Computed values

Within r2SCAN+D3(BJ), the cesium gold chloride Cs2AuCl (R-3m) is found to have a calculated E_g of 3.2 eV.
the indium gallium aluminum phosphide InGa3Al4P8 (R3m) was studied in DFT-HSE06, where its calculated E_g equals 1.9 eV.